{"formula": "monoclinic NbInO4", "xc": "evGW0", "calculated band gap [eV]": 5.31}